crystal, space group, system, functional, remark, substitution energy [eV]
Ta2WN3, P3, "Sb substituting for W, 1 in 6", r2SCAN+SOC, doubtful, 3.38
La6GeSe5, "C2/m, No. 12", "S_{Se} defect (site 3 of 3), 1/15 substitution", DFT-PBEsol, -, -0.33
L12 Pt3Ag, Pm-3m, "Ti substituting for Ag, 1 in 8", PET-OMat-S (machine-learned potential), -, -4.05
A15 V3Sn, -, "Pd_{Sn} defect, 1/8 substitution", MACE-MPA-0 (machine-learned potential), -, -0.23